Simulation summary

| Crystal | System | Functional | Remark | Peak energy shift ΔE_peak vs. the clean surface (proposed path, gas-referenced energies) [eV] |
|---|---|---|---|---|
| the reaction BH3* → BH2* + H* on Ir(111) precovered with 7.8 F per nm² | 1.03 nm² cell | RPBE//rev-vdW-DF2 | no saddle was found on the path; the clean surface's value is doubtful | 0.24 |